First-principles data

Calculations on a gain peak (mostly the antisymmetric C-H stretch of CH3 bonded to O) in the infrared difference spectrum (after less before, reacting groups only, field normal to the surface, 20 cm-1 line width) of the step O-Hf(OMe)3* → O-HfH(OMe)2* + H2C=O (earlier: Hf(OMe)4 monomer binds at O-H and loses OMe as MeOH) on OH-terminated α-cristobalite SiO2(101) with 4.9 single Si-OH groups per nm² (1.6 nm² cell) with r2SCAN+rVV10 (remark: not checked against measurements; the product may have lower forms) yield an IR intensity gain per cell, expressed as a single line of equal peak height of 6.8 km/mol.